Computed values

## Ga4AgCuVZr in Pmm2
HSE06 results
remark: doubtful: the cells may be in different spin or electronic states, so their differences needn't come from the stated change
density of electronic states g(E) within roughly 0.4 eV on either side of the Fermi level: 0.423 states/eV per atom
mixing enthalpy with respect to P4mm ZrVCu2Ga4 and P4mm ZrVAg2Ga4: 56.59 meV per atom

## chalcopyrite GaCuSe2
GLLB-SC results
calculated E_g: 1.1 eV
experimental value: band gap 1.68 eV (chalcopyrite, 300 K)

## TiHf2S4Se2 in C2/m, nanosheet, 2 layers
SevenNet-0+D3(BJ) (machine-learned potential) results
cleaving energy: 0.5 J/m^2

## (110)-oriented Ag5ZrSc4 surface in P4/mmm, 9.5 Å film
PBEsol results
specific surface energy: 1.3 J/m^2

## AuNiNb6 in Pm-3
HSE12s results
density of electronic states g(E) within roughly 0.4 eV on either side of the Fermi level: 0.984 states/eV per atom

## ordered Mg0.5Cd0.25Zn0.25Se in P3m1, antimony incorporated on the cadmium sublattice, 1 in 4
LDA results
remark: doubtful: it includes the strain energy of another functional's geometry
substitutional energy: 2.6 eV

## Zn7S4Se3 in R3m, phosphorus incorporated on the sulfur sublattice (site 1 of 4), 25% P
HSE06 results
remark: doubtful: the moment doesn't fit the electron count, so bands are partly filled on this k-mesh
calculated widest DOS gap near the Fermi level E_F: 1.240 eV
calculated E_LUMO − E_HOMO: 0.000 eV
total spin moment per cell: 0.556 μ_B
largest on-site spin moment: 0.319 μ_B

## PbHgEu in P63mc
HSEsol results
remark: doubtful
density of electronic states g(E) within roughly 0.2 eV on either side of the Fermi level: 0.112 states/eV per atom